First-principles data

When AgCd2AlTe4 (space group Amm2, no. 38) is calculated with r2SCAN, the effective mass of electrons is 0.11 m0. When Ge3Si3N8 (space group Pm) is calculated with PBEsol, the effective mass of electrons is 0.38 m0. When TiSO5 (space group Pnma, no. 62) is calculated with r2SCAN+D3(BJ) (remark: doubtful), the effective mass of electrons is 1.16 m0. When Hf3TiO8 (space group P-4m2, no. 115) is calculated with LDA, the effective mass of electrons is 1.20 m0. We ran PBE on Mg2HgZnS4 (space group Cm, no. 8) and found that its effective mass of electrons is 0.18 m0. When Sc3In2AlN6 (space group C2/m, no. 12) (+3% biaxial strain in the (001) plane) is calculated with LDA (remark: doubtful), the effective mass of electrons is 0.63 m0. When ZnSiN2 (zinc silicon nitride) (space group P3m1, no. 156) is calculated with PBE, the effective mass of electrons is 0.21 m0. We ran LDA on ScSbTe3 (space group P3m1, no. 156) and found that its effective mass of electrons is 1.58 m0. We ran r2SCAN on AsAlO3 (space group R3m, no. 160) (at 6 GPa) and found that its effective mass of electrons is 0.67 m0. We ran PBE on Sr2HfTiO6 (space group Amm2, no. 38) (-3% uniaxial strain along [010], other dimensions held) (remark: doubtful: the k-points may have missed a band edge, or a crossing of bands) and found that its effective mass of electrons is 2.42 m0. We ran GLLB-SC on a sheet of GeBiSbTe4 and found that its effective mass of electrons is 0.11 m0. When Cd2Zn3S4Se (space group R3m, no. 160) (-3.6% biaxial strain in the (0001) plane, other dimensions held) is calculated with PBEsol, the effective mass of electrons is 0.13 m0. We ran TPSS on SnAsBr (space group P3m1) and found that its effective mass of electrons is 0.37 m0. When CdZnTe2 (space group P3m1, no. 156) (+1.6% uniaxial strain along [1-100]) is calculated with GLLB-SC, the effective mass of electrons is 0.10 m0. When B6N5P (space group Cm) (+1.2% biaxial strain in the (001) plane) is calculated with GFN1-xTB (tight binding), the effective mass of electrons is 1.69 m0. When K3Mo2O7Br (space group P6_3/mmc, no. 194) is calculated with AM05 (remark: doubtful), the effective mass of electrons is 3.29 m0.